DFT results

r2SCAN run on Si (space group Fd-3m), (111) cleavage through a layer of substitutional Ge on Si sites, 7.8 Ge per nm² or 1 per primitive cell of the plane, neutral cell, cut between atomic planes 2.36 Å apart (remark: not checked against measurements) finished: rigid ΔW_sep per Ge atom (doped minus pure crystal) = -0.16 eV, peak tensile stress in unrelaxed cleavage = 20.8 GPa, change in peak cohesive stress (σ_max − σ_max,pure)/σ_max,pure = -6.3 %